DFT results

Lu4Co7Ga (space group R-3m), double counting: fixed, kelvin: 600; r2SCAN+DMFT at 600 K with a fixed double counting; magnetic-ion contribution to the states at the poorer edge of the DMFT gap (0 if there is no gap or a wide band sets it) 0.00 %
Ru5Sr6O18 (space group R-3), double counting: following, kelvin: 600; r2SCAN+DMFT at 600 K; magnetic-ion contribution to the states at the poorer edge of the DMFT gap (0 if there is no gap or a wide band sets it) 0.00 %